Calculated properties

When PtYSi (Pnma, no. 62) is calculated with DFT-r2SCAN, the ρ × λ (worst axis) is 24.9 ×10⁻¹⁶ Ω m².

We ran DFT-r2SCAN on MnCuSr2O3S (P4/nmm, no. 129) and found that its ρ × λ (worst axis) is 317 ×10⁻¹⁶ Ω m² and its current spin polarisation P is 97 %.

When Fe5Ca2B4 (Fmmm, no. 69) is calculated with DFT-r2SCAN, the ρ × λ (worst axis) is 42.2 ×10⁻¹⁶ Ω m² and the current spin polarisation P is 36 %.

We ran DFT-r2SCAN on YZrRu6B4 (Pmmm) and found that its ρ × λ (worst axis) is 15.9 ×10⁻¹⁶ Ω m² and its current spin polarisation P is 2 %.